Simulation summary

zinc blende gallium monophosphide, substitutional titanium on the gallium site, charge 0, spin 1/2, about D2 symmetry, nucleus: P with 4 Ga at 2.35 to 2.36 Å, 5.97 Å from the atom with the most spin, mean of 4 alike by PBEsol on HSE06 geometries (remark: another electronic state than HSE06's; the isotropic part lacks core polarization; in a test radical the isotropic part was over 25% off the all-electron value) => isotropic ³¹P hyperfine coupling a 6.44 MHz, axial ³¹P hyperfine coupling b (A∥ = a + 2b) 0.62 MHz